First-principles data

With DFT-r2SCAN, we obtain for TiCrAs(10-10) (P-62m) (5.7 Å slab) (remark: doubtful) a magnetic moment per atom of 0.51 μB per atom. With N12, we obtain for La3Co3Sb (P6_3/m) a magnetic moment per atom of 0.17 μB per atom. Calculations on Ti2MnFe (Fm-3m) with DFT-r2SCAN (remark: doubtful) yield a magnetic moment per atom of 0.14 μB per atom. With BEEF-vdW, we obtain for a freestanding sheet of WMoVSe6 (Cm) (2-layer slab) a magnetic moment per atom of 0.10 μB per atom. Calculations on a (110) film of CrAl (about 11 Å thick, with Ga for the outermost Al) with DFT (LDA) (remark: doubtful) yield a magnetic moment per atom of 0.22 μB per atom. With DFT-r2SCAN, we obtain for NiPtO3(11-20) (R-3) (7.7 Å slab) (remark: not the ground state) a magnetic moment per atom of 0.27 μB per atom. With DFT-r2SCAN, we obtain for TiTaO4(001) (P2/c) (10.0 Å slab) a magnetic moment per atom of 0.17 μB per atom. Calculations on FeRu3Ga2 (Amm2) with DFT-PBEsol (remark: doubtful: it relaxed to a cell whose proportions differ from the given one's by over 8%) yield a magnetic moment per atom of 0.47 μB per atom. Calculations on MoCo2(001) (Cmcm) (6.1 Å slab) with DFT-HSE06 yield a magnetic moment per atom of 0.96 μB per atom. Calculations on HCoOCl (P63mc) with DFT-r2SCAN yield a magnetic moment per atom of 0.75 μB per atom. With DFT-r2SCAN, we obtain for Co3Zn(11-20) (R-3m) (6.3 Å slab) a magnetic moment per atom of 1.35 μB per atom. Calculations on MnAg3Se4(100) (I-42m) (14.6 Å slab) with r2SCAN+rVV10 yield a magnetic moment per atom of 0.27 μB per atom. Calculations on the (100) surface of ReCr2O6 (P42/mnm) (6.7 Å film) with PBEsol+U yield a magnetic moment per atom of 0.78 μB per atom. Calculations on the (001) surface of Pb2RuBiO6 (P21/c) (4.2 Å film) with DFT-PBEsol (remark: not the ground state) yield a magnetic moment per atom of 0.10 μB per atom. Calculations on UPAs(100) (P4/nmm) (7.6 Å slab) with DFT-r2SCAN yield a magnetic moment per atom of 0.47 μB per atom. With DFT-PBEsol, we obtain for Fe2PdCo6 (C2/m) a magnetic moment per atom of 1.71 μB per atom. Calculations on KNaRu2O6(001) (C2/c) (13.7 Å slab) with DFT-HSE06 (remark: not the ground state; doubtful) yield a magnetic moment per atom of 0.10 μB per atom. With vdW-DF2, we obtain for Cs4CrS4 (I-42m) a magnetic moment per atom of 0.22 μB per atom. With DFT-r2SCAN, we obtain for PtNi8(100) (I4/mmm) (11.2 Å slab) a magnetic moment per atom of 0.75 μB per atom. Calculations on CeAgSi2(001) (Cmcm) (8.3 Å slab) with vdW-DF2 yield a magnetic moment per atom of 0.22 μB per atom. With DFT-HSE06, we obtain for a (11-20) film of Co2Ni7 (about 8 Å thick ({211} on the underlying cubic axes), with Fe for the outermost Ni) a magnetic moment per atom of 1.48 μB per atom. Calculations on the (001) surface of MnB (Cmcm) (13.2 Å film) with DFT-r2SCAN yield a magnetic moment per atom of 1.11 μB per atom. With PBEsol+U, we obtain for Sr2CrNbO6 (Fm-3m) (remark: not the ground state) a magnetic moment per atom of 0.30 μB per atom. Calculations on the (110) surface of MnCo5Ga4 (P4/mmm) (6.0 Å film) with DFT-HSE06 yield a magnetic moment per atom of 1.15 μB per atom.